Calculated properties

formula, symmetry, system, functional, remark, result
CoPtSe4, C2/m, "sheet, 1 layer", r2SCAN+rVV10, -, formation enthalpy -0.24 eV per atom
Heusler ScCu₂Ga(110) surface, Fm3̄m, 8.6 Å thick layer, DFT (PBEsol), -, workfunction 3.91 eV
Co₂B(100) surface, I4/mcm, 4.9 Å thick layer, DFT (PBEsol), -, average nearest-neighbor distance 1.990 Å; film thickness (nucleus to nucleus) 3.835 Å; shortest nearest-neighbor distance 1.976 Å
Al2Si2S3O3, P1, -, DFT (LDA), -, hole effective mass (harmonic mean over directions) 1.114 m_0
Sr₂In₂Al, C2/m, "neutral Hᵢ, simulation box of 30 atoms", DFT (r2SCAN), -, largest displacement magnitude among host-lattice atoms 0.265 Å
H₂MnOCl₂(100) surface, Pnma, 8.9 Å thick layer, DFT (r2SCAN), doubtful: the result may have an error that comes from the set-up or the analysis, highest spin moment of any atom 4.382 μB
ScAuGa, P-6m2, "neutral Au-on-Sc antisite (site 2 of 2), 36-atom cell", mBEEF, -, density of states N(E) averaged over approximately EF ± 0.4 eV 0.452 states/eV per atom
MnCu₂Zn₆, C2/m, -, MACE-MPA-0 (machine-learned potential), not the ground state, formation enthalpy -0.03 eV per atom
CrIr(112̄0) surface, P6̄m2, 6.6 Å thick layer, r2SCAN+rVV10, "doubtful: the cells may be in different spin or electronic states, so their differences needn't come from the stated change", surface formation energy 3.66 J/m²
KSrSb, P6₃/mmc, -, WC, doubtful: it includes the strain energy of another functional's geometry, formation enthalpy -0.80 eV per atom
Sc₂VInN, P4/mmm, "neutral v_In, simulation box of 30 atoms", PBEsol+DMFT, -, max. long-lived d moment (PM state) 1.859 μB; largest instantaneous d-shell magnetic moment 2.483 μB
La5Ge2Te, Fmmm, "Al substituting for Ge (site 2 of 2), 1 in 8", DFT (PBEsol), -, energy of substitution 1.29 eV
MnFeAl₂, I4̄m2, "Ge_Al (site 2 of 2), 1-in-18 replacement", DFT (r2SCAN), -, unit cell dimension a 3.661 Å; c-axis length 7.929 Å; average distance from the dopant site to its 12 nearest neighbors 2.665 Å; atomic volume change ΔΩ/Ω0 -0.292 %
PbCdBr₂I₂, C2/m, "neutral Br_I, simulation box of 36 atoms", HSE06+D3(BJ), -, calculated width of the largest electronic gap close to EF 3.374 eV; calculated gap between the highest occupied and lowest unoccupied levels 3.374 eV
Nb8AsP7, Amm2, "neutral Nb vacancy (site 4 of 6), 32-atom cell", hybrid DFT (HSE06), -, density of states N(E) averaged over approximately EF ± 0.4 eV 0.318 states/eV per atom
La2Ag2Sn3, P21/m, -, DFT (PBEsol), -, density of states N(E) averaged over approximately EF ± 0.4 eV 0.333 states/eV per atom